Simulation summary

Ac3NiGa2O9 [P-3m1, #164] | r2SCAN+U | magnetisation: 0.064 T | spin polarisation at Fermi level: 100 %
CaCo2Mn4O12 [P1, #1] | r2SCAN+U+rVV10 | magnetisation: 0.68 T
Li14Tc2N9 [P-3, #147] | DFT-r2SCAN | magnetisation: 0.046 T | spin polarisation at Fermi level: 98 %
LaPuZn2As2O2 [P4mm] | DFT-r2SCAN | magnetisation: 0.39 T
NaPb2CeTe4 [P2/m] | r2SCAN+rVV10 | magnetisation: 0.043 T
CrMnFe2 [F-43m] | DFT-r2SCAN | magnetisation: 1.17 T | spin polarisation at Fermi level: 80 %
Tl2MnUCl8 [P2/m, #10] | r2SCAN+U+rVV10 | magnetisation: 0.23 T
K2Ni2NpSe4 [C2/m] | DFT-r2SCAN | magnetisation: 0.052 T | spin polarisation at Fermi level: 100 %
Hf2MnPt [P4/mmm, #123] | DFT-r2SCAN | magnetisation: 0.34 T | spin polarisation at Fermi level: -14 %
Rb3KZn2F9 [P-3m1] | DFT-r2SCAN | magnetisation: 0.049 T | spin polarisation at Fermi level: -100 %
Cu3(OH)2F4 [P21/c] | DFT-r2SCAN | magnetisation: 0.10 T
YCrF7 [P21/c] | r2SCAN+U | magnetisation: 0.19 T
BaMn(SO4)2 [R-3, #148] | r2SCAN+U | magnetisation: 0.37 T
La2UPuN6 [P21/c] | DFT-r2SCAN | magnetisation: 0.15 T
Zr9Re4P [P63/mmc] | DFT-r2SCAN | magnetisation: 0.029 T | spin polarisation at Fermi level: 3 %
KCoRhCl6 [C2, #5] | r2SCAN+U+rVV10 | magnetisation: 0.15 T
CsNaRuF6 [P312] | DFT-r2SCAN | magnetisation: 0.13 T
Y6IrTe5 [C2/m, #12] | r2SCAN+rVV10 | magnetisation: 0.031 T | spin polarisation at Fermi level: -65 %
V6NiSi [Pm-3] | DFT-r2SCAN | magnetisation: 0.32 T | spin polarisation at Fermi level: 38 %
Ti11Rh9Pt4 [Cmmm, #65] | DFT-r2SCAN | magnetisation: 0.043 T | spin polarisation at Fermi level: -7 %
CoMn5Se12 [C2/m, #12] | r2SCAN+rVV10 | magnetisation: 0.45 T | spin polarisation at Fermi level: 54 %
Ti4SnBi [C2/m, #12] | DFT-r2SCAN | magnetisation: 0.14 T | spin polarisation at Fermi level: 63 %
WFe4Rh [F-43m, #216] | DFT-r2SCAN | magnetisation: 1.43 T | spin polarisation at Fermi level: -30 %
Mn2As3 [C2/m, #12] | DFT-r2SCAN | magnetisation: 0.78 T | spin polarisation at Fermi level: 54 %